{"formula": "Sr2MgH6", "sg": "#164", "case": "neutral H vacancy, simulation box of 27 atoms", "xc": "PBE+D3(BJ)", "calculated largest energy gap near the Fermi level [eV]": 1.537, "calculated energy of the lowest unoccupied state relative to the highest occupied state [eV]": 0.551}
{"formula": "Ti6VW3Si6", "sg": "#149", "xc": "DFT-PBE", "remark": "doubtful: the average over energy may be far from the value at the Fermi level itself, and can even change the other way", "DOS within ~0.4 eV of EF [states/eV per atom]": 0.705}